Computed values

| compound | symmetry | functional | calculated electronic band gap [eV] |
|---|---|---|---|
| SrTeF6 | C2/m | DD-RSH-CAM | 8.76 |